We ran HSE06 on Y_Sc in a sheet of ScInS₃ (1 in 4) and found that its theoretical widest gap in the density of states around E_F is 3.095 eV and its theoretical energy gap between occupied and unoccupied states is 3.095 eV. We ran HSE06 on ScAlAs₂S₈ in P4̄ (remark: doubtful) and found that its harmonic average of the effective mass of holes over crystal directions is 2.289 m₀. When Mn₂Ru₂Rh₂SiGe in P4̄m2 is calculated with v2-sregTM, the magnetic moment is 1.0 Bohr magnetons per atom. When IrRh₂In₃ in Cmmm is calculated with r2SCAN+SOC, the DOS within ~0.4 eV of E_F is 0.340 states/eV per atom. We ran PBEsol on TaNbB₂ in P4/mmm and found that its volume per atom is 12 Å3/atom. When a CdZnS₂(110) slab in I4̄2d (4.0 Å film) is calculated with HSE06, the theoretical band gap E_g is 3.5 eV. We ran HSE06 on the (100) surface of Al2TeSe4 in I4/m (11.2 Å film) and found that its IP is 6.4 eV. We ran PET-OMat-S (machine-learned potential) on Hf2MnIr in P4/mmm and found that its Voigt–Reuss–Hill shear modulus is 84.19 GPa, its E_Hill is 219.4 GPa, its elastic stiffness c11 is 296.3 GPa, its elastic stiffness c12 is 133.0 GPa, its elastic stiffness c13 is 116.0 GPa and its elastic stiffness c33 is 349.6 GPa. We ran HSE03 on a (110) slab of Pd₂AuZn (about 9 Å thick, with Cu for the outermost Au) and found that its work function is 4.5 eV. We ran HISS on Te_Se in Ti₃Se₂ in I4/mmm (1 in 10) and found that its DOS within ~0.4 eV of E_F is 0.372 states/eV per atom. We ran PBEsol on SrMg₂InSn in I4mm and found that its softest optical mode frequency at q = 0 (negative if unstable) is 69.73 1/cm. When a wolframite-type GaTaO₄(001) slab (9.9 Å film) is calculated with r2SCAN, the surface energy is 1.6 J/m². We ran r2SCAN+SOC on Cᵢ⁰ in HfZrCSb in P3̄m1 (32-atom cell, from the pure elements) (remark: doubtful: it includes the strain energy of another functional's geometry) and found that its formation energy E_f is 2.0 eV. When a neutral Li interstitial in Li2PdBr6 in P-31m (27-atom cell) is calculated with rVV10, the theoretical widest gap in the density of states around E_F is 0.532 eV and the theoretical energy gap between occupied and unoccupied states is 0.000 eV. We ran PBEsol on IrCo₇Ni₂ in C2/m and found that its volume per atom is 11 Å3/atom. We ran HSE06 on SrAgIn₂Sn in I4mm and found that its DOS within ~0.4 eV of E_F is 0.202 states/eV per atom.